Computed values

compound, space group, method, incompressibility [GPa]
Zn4FeScO7, "P6_3/mmc, no. 194", r2SCAN+U, 164
MnAlO2, R-3m, r²SCAN, 181